Computed values

Calculations on a neutral S monovacancy (next to 3 Ta) in TaMoS₄ in P-6m2, #187 (cell size N_atoms = 24) with PBE+D3(BJ) yield a N(E) within ~0.4 eV of E_F of 0.250 states/eV per atom. With DFT (PBEsol), we obtain for LiBeIrCu in F-43m, #216 a N(E) within ~0.4 eV of E_F of 0.259 states/eV per atom. With DFT (PBEsol), we obtain for MnFe₃ in P4/mmm, #123 (+1% biaxial strain in the (001) plane) (remark: doubtful) a N(E) within ~0.4 eV of E_F of 1.587 states/eV per atom. With PBE+D3(BJ), we obtain for a neutral Sn monovacancy in TiSnSe₄ in P-3m1, #164 (cell size N_atoms = 24) a N(E) within ~0.4 eV of E_F of 0.591 states/eV per atom. With DFT (PBEsol), we obtain for GeSi₂C₂ in R3m, #160 a N(E) within ~0.4 eV of E_F of 0.134 states/eV per atom. Calculations on In₄As₂NSb in Pm, #6 with r2SCAN+D3(BJ) yield a N(E) within ~0.4 eV of E_F of 0.111 states/eV per atom. With DFT-LDA, we obtain for a neutral Ta-on-Si antisite defect (site 1 of 3) in TaSi₃C₄ in P3m1, #156 (cell size N_atoms = 32) a N(E) within ~0.4 eV of E_F of 0.238 states/eV per atom. With r2SCAN meta-GGA, we obtain for a neutral Ti monovacancy in tetragonal Be₁₂Ti (cell size N_atoms = 52) a N(E) within ~0.4 eV of E_F of 0.191 states/eV per atom. Calculations on B2 ScCu with r2SCAN meta-GGA yield a N(E) within ~0.4 eV of E_F of 0.694 states/eV per atom. Calculations on ordered TiTa₀.₅Nb₀.₅Ru₂ in P4/mmm, #123 with DFT (PBEsol) (remark: doubtful) yield a N(E) within ~0.4 eV of E_F of 0.803 states/eV per atom. With LDA (VWN), we obtain for SrCd in Pm-3m, #221 a N(E) within ~0.4 eV of E_F of 0.751 states/eV per atom. Calculations on a neutral Sc monovacancy in ScTaB₄ in Pmmm, #47 (cell size N_atoms = 24) with DFT (PBEsol) yield a N(E) within ~0.4 eV of E_F of 0.173 states/eV per atom.